According to HSE06 hybrid DFT, MgCdZn₂S₃Se (Cm, #8) has a mean distance from Cd to its 4 nearest neighbours of 2.553 Å and a mean distance from Mg to its 4 nearest neighbours of 2.476 Å.
At the r2SCAN meta-GGA level, CdHg3ZnSTe4 (Cm) shows a mean distance from Cd to its 4 nearest neighbours of 2.725 Å and a mean distance from Hg to its 4 nearest neighbours of 2.809 Å.